Calculated properties

Formula, System, Theory, Remark, "ΔEB(In 3d) relative to the perfect crystal (initial state, mean of 2 atoms 3.0 Å from the defect centre) [eV]", "Ga 2p initial-state CLS (binding-energy scale, perfect-crystal reference) of one atom at a distance of 3.9 Å from the defect centre [eV]", "ΔEB(Ga 2p) relative to the perfect crystal (initial state, mean of 2 atoms 4.2 Å from the defect centre) [eV]", "ΔEB(In 3d) relative to the perfect crystal (initial state, mean of 2 atoms 5.0 Å from the defect centre) [eV]", "Ga 2p initial-state CLS (binding-energy scale, perfect-crystal reference) of one atom at a distance of 5.0 Å from the defect centre [eV]"
CuAu-I ordered In0.5Ga0.5As, "Zn–vacancy complex (Zn_Ga–V_As), alternating In and Ga (001) planes (real alloy largely random), charge state 0", r²SCAN, "such values missed their lab check, which had only other elements; one k-point can split like atoms by about 0.3 eV", 0.35, 0.52, -0.07, -0.03, -0.14